DFT results

According to PBEsol, BaAu2P4 (I4/mmm) has a K<sub>0</sub> of 86 GPa. According to MACE-MPA-0+D3(BJ) (machine-learned potential), ZrHf<sub>2</sub>S<sub>4</sub>Se<sub>2</sub> (Cm) has a K<sub>0</sub> of 39 GPa. At the PBEsol level, NbBe<sub>2</sub> (P6/mmm) shows a K<sub>0</sub> of 165 GPa. According to PBEsol, AuAgI<sub>2</sub> (C2/m) has a K<sub>0</sub> of 12 GPa.